Compound	Space group	Theory	Mixing enthalpy with respect to F-43m RhPtGe and F-43m RhNiGe [meV per atom]
Rh2NiPtGe2	P-4m2	RPA@r2SCAN	16.05